Simulation summary

When the IrH(PF3)⁺ + PF3⁻ channel in the electron-impact ion-pair dissociation of gas-phase IrH(PF3)2 is calculated with PBE0-D3(BJ)//ωB97X-D3(BJ) (remark: not checked against measurements), the thermodynamic threshold energy at 0 K is 10.21 eV.